Computed values

With r²SCAN, we obtain for Ga-containing Si(001) at +2% strain in equilibrium with a reservoir of H at Δμ = −0.4 eV a γ_surf of 0.727 J/m2, a clearing threshold in Δμ of -1.07 eV, a distance in chemical potential to a phase boundary of 0.21 eV and a segregation energy E_seg of -0.427 eV.